Calculations on one impact of a neutral 6.8 eV Xe atom on clean (111)-oriented platinum surface (θ_i = 30° from the normal, impact parameters b_1 = 1.24 Å and b_2 = 1.32 Å (both top-layer Pt), T_s = 0 K, at F_max on the projectile) with PBEsol on r2SCAN geometries (remark: not checked against measurements; one trajectory, not a mean) yield a relative potential energy (reference: substrate at rest, projectile far from the surface) of 2.76 eV.
With RPBE on r2SCAN geometries, we obtain for one impact of a neutral 15 eV He atom on clean (100)-oriented tungsten surface (incident along the normal, on a line that passes 1.21 Å from W at the top and 1.58 Å from W at the top, slab at 0 K, at the moment of the greatest force on the projectile) (remark: not checked against measurements; one trajectory, not a mean) a relative potential energy (reference: substrate at rest, projectile far from the surface) of 13.14 eV.
Calculations on one impact of a neutral 25 eV Ar atom on adsorbate-free monoclinic HfO2(-111) (incident along the normal, aimed at a point 0.1 Å from the middle of the widest gap between the top atoms, on a line that passes 0.30 Å from O 2.0 Å below the top and 1.78 Å from Hf 1.5 Å below the top, slab at 0 K, at the moment of the greatest force on the projectile) with r2SCAN meta-GGA (remark: not checked against measurements; one trajectory, not a mean) yield a relative potential energy (reference: substrate at rest, projectile far from the surface) of 13.88 eV.
Calculations on one impact of a neutral 50 eV Ar atom on Si(100)-(2×1):Cl with one Cl per dimer Si atom (incident at 75° from the normal, on a line that passes 1.52 Å from Cl 1.9 Å above the top and 0.90 Å from Cl 1.9 Å above the top, slab at 0 K, at the moment of the greatest force on the projectile) with r2SCAN+rVV10 on r2SCAN geometries (remark: not checked against measurements; one trajectory, not a mean) yield a relative potential energy (reference: substrate at rest, projectile far from the surface) of 5.92 eV.
With PBEsol on r2SCAN geometries, we obtain for one impact of a neutral 25 eV Ar atom on clean (110)-oriented molybdenum surface (incident along the normal, on a line that passes 0.87 Å from Mo at the top and 0.84 Å from Mo 2.1 Å below the top, slab at 0 K, at the moment of the greatest force on the projectile) (remark: not checked against measurements; one trajectory, not a mean) a relative potential energy (reference: substrate at rest, projectile far from the surface) of 13.74 eV.
With RPBE on r2SCAN geometries, we obtain for one impact of a neutral 50 eV Ar atom on clean Si0.5Ge0.5(100) with the p(2×2) buckled-dimer reconstruction (incident at 75° from the normal, on a line that passes 1.98 Å from Ge at the top and 1.95 Å from Si 0.9 Å below the top, slab at 0 K, at the moment of the greatest force on the projectile) (remark: not checked against measurements; one trajectory, not a mean) a relative potential energy (reference: substrate at rest, projectile far from the surface) of 4.50 eV.
Calculations on one impact of a neutral 35 eV Ar atom on free sheet of graphene (incident along the normal, aimed at a point 0.1 Å from the middle of the widest gap between the top atoms, on a line that passes 1.32 Å from C at the top and 1.36 Å from C at the top, slab at 0 K, at the moment of the greatest force on the projectile) with r2SCAN meta-GGA (remark: not checked against measurements; one trajectory, not a mean) yield a relative potential energy (reference: substrate at rest, projectile far from the surface) of 18.95 eV.
With r2SCAN meta-GGA, we obtain for one impact of a neutral 25 eV H atom on MoS2 (monolayer) (incident along the normal, on a line that passes 1.44 Å from S at the top and 1.89 Å from S at the top, slab at 0 K, at the moment of the greatest force on the projectile) (remark: not checked against measurements; one trajectory, not a mean) a relative potential energy (reference: substrate at rest, projectile far from the surface) of 0.53 eV.
Calculations on one impact of a neutral 15 eV Ar atom on rearranged form of amorphous SiO2 with F (incident along the normal, aimed at a point 0.1 Å from the middle of the widest gap between the top atoms, on a line that passes 1.84 Å from F 0.5 Å below the top and 1.56 Å from O 1.2 Å below the top, slab at 0 K, at the moment of the greatest force on the projectile) with r2SCAN+rVV10 on r2SCAN geometries (remark: not checked against measurements; one trajectory, not a mean; a learned potential made the glass) yield a relative potential energy (reference: substrate at rest, projectile far from the surface) of 7.52 eV.
With RPBE on r2SCAN geometries, we obtain for one impact of a neutral 35 eV Ar atom on bare MgO(100) (incident along the normal, on a line that passes 1.09 Å from O at the top and 1.11 Å from Mg at the top, slab at 0 K, at the moment of the greatest force on the projectile) (remark: not checked against measurements; one trajectory, not a mean) a relative potential energy (reference: substrate at rest, projectile far from the surface) of 15.16 eV.
With RPBE on r2SCAN geometries, we obtain for one impact of a neutral 15 eV Ar atom on rearranged a-Si3N4 slab with NH2 and NH species (incident along the normal, aimed at a point 0.1 Å from the middle of the widest gap between the top atoms, on a line that passes 1.87 Å from H 2.1 Å below the top and 0.54 Å from N 3.1 Å below the top, slab at 0 K, at the moment of the greatest force on the projectile) (remark: not checked against measurements; one trajectory, not a mean; a learned potential made the glass) a relative potential energy (reference: substrate at rest, projectile far from the surface) of 6.66 eV.